compound, space group, functional, volume-normalized absorption cross section of a small nanosphere in water (400–700 nm) [μm²/μm³], volume-normalized absorption cross section of a small nanosphere in water (700–1350 nm) [μm²/μm³]
YRh4Al8, I4/mmm, r²SCAN, 23, 4.6
Sn₂PdSc, "P4/mmm, tetragonal", r²SCAN, 14, 5.7
In₂Ni₉Ti, "P4/mmm, tetragonal", r²SCAN, 15, 2.6
Au₅Rb, "P6/mmm, hexagonal", r²SCAN, 22, 11